At the HSE06 hybrid DFT level, cadmium substituting for gallium in wurtzite GaN (space group P6_3mc) (total spin moment of 1 μB in the 0 charge state and 0 μB in the -1 charge state) (remark: such barriers missed their lab check, and real ones can be far lower) shows an electron capture barrier Eb (classical, CCD, initial charge state q = 0) of 2.02 eV.
At the HISS level, S on O's site in InGaZnO4 (space group P2/m) (with its cations ordered, on the O site with 3 In + 1 Zn neighbours at a mean 2.12 Å, net spin 0 μB at charge +4 and 1 μB at charge +3) (remark: it has rearranged away from the named sites; one charge is never the lowest (negative U); an unsure charge correction; such barriers missed their lab check, and real ones can be far lower) shows a hole capture barrier Eb (classical, CCD, initial charge state q = +3) of 0.03 eV.
At the HSE06 hybrid DFT level, silicon substituting for zirconium in monoclinic O2Zr (total magnetic moment 0 μB for q = 0 and 1 μB for q = -1, metastable configuration at q = -1) (remark: from an extrapolated curve; such barriers missed their lab check, and real ones can be far lower) shows an electron capture barrier Eb (classical, CCD, initial charge state q = 0) of 0.12 eV and a non-radiative electron-capture barrier by Marcus theory, starting from charge state 0 of 0.13 eV.
At the DD-r2SCAN level, N on O's site in β-Ga2O3 (space group C2/m) (on the O site with 3 Ga neighbours at a mean 1.87 Å, net spin 1 μB at charge 0 and 0 μB at charge -1, in a metastable form at charge -1) (remark: such barriers missed their lab check, and real ones can be far lower) shows an electron capture barrier Eb (classical, CCD, initial charge state q = 0) of 0.06 eV and a non-radiative electron-capture barrier by Marcus theory, starting from charge state 0 of 0.06 eV.